compound & space group & theory & remark & result \\
\hline
HfCuSiAs & P4/nmm & r²SCAN & - & bulk resistivity times mean free path along the axis where the product is largest 70.8 ×10⁻¹⁶ Ω m² \\
Hf$_{2}$PdZn & P4/mmm & r²SCAN & metallic, and in good metals electrons carry most of the heat & Pugh's ratio B/G 3.60; speed of longitudinal sound waves 3.98 km/s; shear sound velocity 1.79 km/s; Debye-averaged speed of sound 2.02 km/s; Debye temp. 230 K; minimum lattice contribution to the thermal conductivity 0.62 W/m-K \\
Nb$_{2}$Pt$_{9}$Cu & P4/mmm & r²SCAN & - & lightness in the CIE L*a*b* color space 84; color coordinate a* 0.00; CIELAB yellow-blue coordinate b* 2; CIELAB chroma C* 2 \\
La2ZnCrO6 & P-1 & r2SCAN+U & - & electron density-of-states effective mass 5.0 mₑ; effective density of states in the conduction band at 300 K 2.8e+20 per cm³; gap to the next-higher conduction band in the same spin channel 1.42 eV; hole effective mass 5.9 mₑ; hole DOS mass m$_{dh}$ 12 mₑ; effective density of states in the valence band at 300 K 1e+21 per cm³ \\